Calculated properties

Calculations on alpha-Al4SiC4 (T = 300 K) with DFT (r2SCAN) yield a median phonon mean free path for heat conduction of 48 nm, a median heat-carrier speed of 5.5 km s⁻¹ and a median relaxation time τ of the heat carriers of 9.8 ps.
With r2SCAN+rVV10, we obtain for rhombohedral TiP2Se6 (R3) (T = 600 K) a median phonon mean free path for heat conduction of 22 nm, a median heat-carrier speed of 2.0 km s⁻¹ and a median relaxation time τ of the heat carriers of 11 ps.
Calculations on monoclinic Ni3PdSi4 (P21/m) (T = 300 K) with DFT (r2SCAN) yield a median phonon mean free path for heat conduction of 41 nm, a median heat-carrier speed of 3.6 km s⁻¹ and a median relaxation time τ of the heat carriers of 10 ps.
Calculations on orthorhombic K2TiO3 (Cmcm) (T = 300 K) with DFT (r2SCAN) yield a median phonon mean free path for heat conduction of 3.0 nm, a median heat-carrier speed of 3.4 km s⁻¹ and a median relaxation time τ of the heat carriers of 0.70 ps.
With DFT (r2SCAN), we obtain for monoclinic GdLu3S6 (P21/m) (T = 600 K) a median phonon mean free path for heat conduction of 15 nm, a median heat-carrier speed of 2.1 km s⁻¹ and a median relaxation time τ of the heat carriers of 7.3 ps.
With DFT (r2SCAN), we obtain for monoclinic Sm2Ta2O7Cl2 (C2/m) (T = 600 K) a median phonon mean free path for heat conduction of 9.5 nm, a median heat-carrier speed of 2.6 km s⁻¹ and a median relaxation time τ of the heat carriers of 3.8 ps.
Calculations on orthorhombic CdAsP (I212121) (T = 300 K) with DFT (r2SCAN) yield a median phonon mean free path for heat conduction of 72 nm, a median heat-carrier speed of 2.0 km s⁻¹ and a median relaxation time τ of the heat carriers of 34 ps.
Calculations on trirutile Ta2VO6 (T = 600 K) with r2SCAN+U yield a median phonon mean free path for heat conduction of 10 nm, a median heat-carrier speed of 2.9 km s⁻¹ and a median relaxation time τ of the heat carriers of 3.5 ps.
With DFT (r2SCAN), we obtain for tetragonal SiS2 (I-42d) (at 600 K) a median phonon mean free path for heat conduction of 20 nm, a median heat-carrier speed of 2.9 km s⁻¹ and a median relaxation time τ of the heat carriers of 6.7 ps.
With DFT (r2SCAN), we obtain for triclinic CdSnGeAsP (P1) (T = 300 K) a median phonon mean free path for heat conduction of 36 nm, a median heat-carrier speed of 1.9 km s⁻¹ and a median relaxation time τ of the heat carriers of 18 ps.
With DFT (r2SCAN), we obtain for La3BO3N2 (Pnma) (at 600 K) a median phonon mean free path for heat conduction of 6.0 nm, a median heat-carrier speed of 2.5 km s⁻¹ and a median relaxation time τ of the heat carriers of 2.3 ps.
With DFT (r2SCAN), we obtain for orthorhombic CuRhSnSe4 (Imma) (T = 300 K) a median phonon mean free path for heat conduction of 92 nm, a median heat-carrier speed of 2.2 km s⁻¹ and a median relaxation time τ of the heat carriers of 36 ps.
Calculations on trigonal NiRuSbO6 (P-31c) (T = 600 K) with r2SCAN+U yield a median phonon mean free path for heat conduction of 24 nm, a median heat-carrier speed of 3.3 km s⁻¹ and a median relaxation time τ of the heat carriers of 5.1 ps.
Calculations on rhombohedral In3TeSe3 (R-3) (T = 300 K) with r2SCAN+rVV10 yield a median phonon mean free path for heat conduction of 44 nm, a median heat-carrier speed of 1.6 km s⁻¹ and a median relaxation time τ of the heat carriers of 22 ps.
With DFT (r2SCAN), we obtain for CuAl2Si2O7F2 (Pnma) (at 600 K) a median phonon mean free path for heat conduction of 35 nm, a median heat-carrier speed of 4.2 km s⁻¹ and a median relaxation time τ of the heat carriers of 8.0 ps.
With DFT (r2SCAN), we obtain for triclinic Sr2MnN3 (P-1) (T = 600 K) a median phonon mean free path for heat conduction of 14 nm, a median heat-carrier speed of 3.0 km s⁻¹ and a median relaxation time τ of the heat carriers of 3.9 ps.
Calculations on Hf2RuPdSb2 (I-42d) (at 600 K) with DFT (r2SCAN) yield a median phonon mean free path for heat conduction of 33 nm, a median heat-carrier speed of 2.4 km s⁻¹ and a median relaxation time τ of the heat carriers of 11 ps.
Calculations on monoclinic NbOBr2 (C2) (T = 600 K) with r2SCAN+rVV10 yield a median phonon mean free path for heat conduction of 8.4 nm, a median heat-carrier speed of 3.3 km s⁻¹ and a median relaxation time τ of the heat carriers of 3.5 ps.
With DFT (r2SCAN), we obtain for monoclinic Sm3SbO3 (C2/m) (T = 300 K) a median phonon mean free path for heat conduction of 23 nm, a median heat-carrier speed of 2.1 km s⁻¹ and a median relaxation time τ of the heat carriers of 10 ps.
With DFT (r2SCAN), we obtain for orthorhombic ZnTaNbO6 (P21212) (T = 600 K) a median phonon mean free path for heat conduction of 10 nm, a median heat-carrier speed of 2.7 km s⁻¹ and a median relaxation time τ of the heat carriers of 3.3 ps.
Calculations on orthorhombic Ba2Sn (Pnma) (T = 300 K) with DFT (r2SCAN) yield a median phonon mean free path for heat conduction of 11 nm, a median heat-carrier speed of 1.3 km s⁻¹ and a median relaxation time τ of the heat carriers of 8.8 ps.
With DFT (r2SCAN), we obtain for BaZnTe2O7 (Ama2) (at 600 K) a median phonon mean free path for heat conduction of 11 nm, a median heat-carrier speed of 2.4 km s⁻¹ and a median relaxation time τ of the heat carriers of 3.7 ps.
Calculations on rhombohedral PbNiF6 (R-3) (T = 300 K) with r2SCAN+U yield a median phonon mean free path for heat conduction of 26 nm, a median heat-carrier speed of 2.6 km s⁻¹ and a median relaxation time τ of the heat carriers of 10 ps.
Calculations on monoclinic TaNbO5 (Cc) (T = 300 K) with DFT (r2SCAN) yield a median phonon mean free path for heat conduction of 12 nm, a median heat-carrier speed of 2.6 km s⁻¹ and a median relaxation time τ of the heat carriers of 3.9 ps.
Calculations on Be2TeSe (I-42d) (at 300 K) with DFT (r2SCAN) yield a median phonon mean free path for heat conduction of 170 nm, a median heat-carrier speed of 2.7 km s⁻¹ and a median relaxation time τ of the heat carriers of 62 ps.
Calculations on MgMnB2O5 (P-1) (at 300 K) with r2SCAN+U yield a median phonon mean free path for heat conduction of 27 nm, a median heat-carrier speed of 3.6 km s⁻¹ and a median relaxation time τ of the heat carriers of 5.5 ps.
With DFT (r2SCAN), we obtain for monoclinic NaSbS2 (C2/c) (T = 300 K) a median phonon mean free path for heat conduction of 12 nm, a median heat-carrier speed of 1.7 km s⁻¹ and a median relaxation time τ of the heat carriers of 6.2 ps.
With r2SCAN+rVV10, we obtain for hexagonal BaAgAs (P63/mmc) (T = 300 K) a median phonon mean free path for heat conduction of 29 nm, a median heat-carrier speed of 2.0 km s⁻¹ and a median relaxation time τ of the heat carriers of 14 ps.
Calculations on orthorhombic Li2PdP2O7 (Imma) (T = 300 K) with DFT (r2SCAN) yield a median phonon mean free path for heat conduction of 34 nm, a median heat-carrier speed of 2.4 km s⁻¹ and a median relaxation time τ of the heat carriers of 12 ps.
With DFT (r2SCAN), we obtain for hexagonal LaSF (P63/mmc) (T = 300 K) a median phonon mean free path for heat conduction of 11 nm, a median heat-carrier speed of 2.6 km s⁻¹ and a median relaxation time τ of the heat carriers of 4.4 ps.
With DFT (r2SCAN), we obtain for monoclinic Mg2Sn3O8 (C2/m) (T = 300 K) a median phonon mean free path for heat conduction of 77 nm, a median heat-carrier speed of 3.5 km s⁻¹ and a median relaxation time τ of the heat carriers of 19 ps.
With DFT (r2SCAN), we obtain for NdAl3(BO3)4 (R32) (at 300 K) a median phonon mean free path for heat conduction of 24 nm, a median heat-carrier speed of 3.4 km s⁻¹ and a median relaxation time τ of the heat carriers of 6.4 ps.